Calculated properties

NbNi2Al in P63/mmc, neutral Ni-on-Nb antisite, 32-atom cell; r2SCAN meta-GGA; electronic DOS in a window of about ±0.4 eV centered on the Fermi energy: 0.591 states/eV per atom
ZrTiTe4 in P2/m, Sn substituting for Te (next to 1 Ti and 2 Zr), 1 in 16; DFT-LDA; electronic DOS in a window of about ±0.4 eV centered on the Fermi energy: 0.572 states/eV per atom